{"formula": "monoclinic HfO2", "sg": "P21/c", "case": "Nb on Hf's site next to S on O's site, charge -1, spin 1, on the O site with 3 Hf at a mean 2.08 Å, about C1 symmetry, nucleus: O with 3 Hf at 2.12 to 2.23 Å and 1 Nb at 2.17 Å, 2.17 Å from the atom with the most spin", "xc": "r²SCAN on HSE06 geometries", "net spin on the atom (in its Voronoi cell) [electrons]": 0.071}
{"formula": "4H-CSi", "case": "Sc–O defect pair (Sc_Si–Oᵢ), 4H polytype, charge 0, spin 1/2, on the quasi-cubic site of Si, about Cs symmetry, nucleus: Sc with 1 O at 2.03 Å and 5 C at 2.08 to 2.77 Å, part of the defect, 2.42 Å from the atom with the most spin", "xc": "HSE06", "net spin on the atom (in its Voronoi cell) [electrons]": 0.071, "net s spin on the atom (in its PAW sphere) [electrons]": -0.001, "net p spin on the atom (in its PAW sphere) [electrons]": 0.004, "net d spin on the atom (in its PAW sphere) [electrons]": 0.067}